crystal & symmetry & method & remark & ΔE$_{mix}$ vs. I4/mcm CsHF$_{2}$ and I4/mcm KHF$_{2}$ [meV atom⁻¹] \\
\hline
CsKH$_{2}$F$_{4}$ & I422, #97 & r2SCAN meta-GGA & doubtful: it includes the strain energy of another functional's geometry & 31.44 \\